Simulation summary

CaBeSi [P6$_3$/mmc] / r²SCAN / bulk modulus B 66 GPa
NaFePtO$_4$ [Pmc2$_1$], temperature: 300, mass of: Pt, mass: 55.9 / Boltzmann equation in r2SCAN+U, with Pt's mass set to 55.9 (remark: without scattering by spins) / lattice thermal conductivity along the b axis at 300 K (BTE, r2SCAN+U) with the atomic mass of one element modified 7.02 W/(m K) / c-axis lattice thermal conductivity at 300 K from the Boltzmann transport equation in r2SCAN+U with the atomic mass of one element modified 5.93 W/(m K)